Simulation summary

crystal; symmetry; case; functional; result
PdMg3; Pm-3m; (111) surface, 4.8 Å film; DFT (LDA); theoretical band gap 0.00 eV
Hf2TiC3; I4/mmm; (110) surface, film thickness 11.3 Å; r2SCAN+SOC; density of states within about 0.2 eV of the Fermi level 0.135 states/eV per atom